DFT results

Within MACE-MPA-0 (machine-learned potential), RhCuAl2 (P4/mmm) (remark: without LO-TO splitting) is found to have an ω_max(Γ) of 333 cm-1.